[DFT (r2SCAN)] TaCrB₄ (tantalum chromium boride) [#191], (11-20) slab, 7.6 Å thick film (remark: doubtful): WF = 5.08 eV
[DD-r²SCANH] Tl₂AlF₅ (thallium aluminum fluoride) [#63], Zn_{Tl} center, on 1 of 8 sublattice sites: calculated energy gap between occupied and unoccupied states = 3.872 eV, cell spin magnetic moment = 1 μ_B, maximum local spin moment = 0.222 μ_B
[r²SCAN+SOC] ScTi2Ga4 [I4/mmm], (101) surface, 8.3 Å film: near-Fermi-level density of states (DOS, window half-width ≈ 0.2 eV) = 0.875 states/eV per atom
[DFT (r2SCAN)] intermetallic Co₂PtNi₂Al₅, (101)-oriented film, thickness ≈ 8 Å, indices referred to the ordered cell, Cu substituted for the outermost Al: magnetic moment = 0.17 μB per atom
[hybrid DFT (HSE06)] Li2UBr6 [C2/m]: maximum local spin moment = 2.077 μ_B
[SevenNet-l3i5+D3(BJ) (machine-learned potential)] double perovskite LiLa₂NbO₆: formation enthalpy = -3.10 eV/atom
[PBEsol+SOC] intermetallic Nd₂Cu₂Cd [#65], (110) slab, 4.0 Å thick film: E_surf = 1.14 J m-2
[r²SCAN+D3(BJ)-ATM] intermetallic CaZnSn [#216], (110) slab, 7.0 Å thick film (remark: doubtful: the gap is so narrow that the bands may be crossed or inverted): calculated VBM–CBM gap = 0.13 eV
[HISS+SOC] Sb₄S₂SeTe₃ [#8], freestanding sheet, 1-layer-thick film (remark: doubtful): valence band maximum below the vacuum level = 6.31 eV
[hybrid DFT (HSE06)] intermetallic Sr₅CaZn₄ [#123], (110) slab, 10.9 Å thick film: calculated VBM–CBM gap = 0.00 eV
[DFT (PBEsol)] Ag₂Al₂S₃Te [#5], Se_{S} center (site 2 of 2), 8.33% Se doping: calculated largest E_g near the Fermi energy = 1.399 eV, calculated energy gap between occupied and unoccupied states = 1.399 eV
[PBEsol+DMFT] intermetallic Ti₃IrCo₂ [#164], (10-10) slab, 7.3 Å thick film: largest long-lived d-shell local moment in the paramagnetic state = 0.426 μ_B, max. instantaneous d moment = 1.645 μ_B, quasiparticle mass enhancement = 1.308
[DFT (r2SCAN)] Cu₂SnTe₃ (copper tin telluride) [#44], (100) slab, 8.6 Å thick film: E_surf = 0.36 J m-2
[r²SCAN+rVV10] LaZrNi4Ga2 [P-6m2]: near-Fermi-level density of states (DOS, window half-width ≈ 0.4 eV) = 0.651 states/eV per atom
[DFT (r2SCAN)] intermetallic V₄Ru₄Ni₅ [#87], (101) slab, 10.4 Å thick film: E_surf = 2.78 J m-2
[hybrid DFT (HSE06)] Heusler TaCo₂Al, (110) slab, 6.2 Å thick film: magnetic moment = 0.50 μB per atom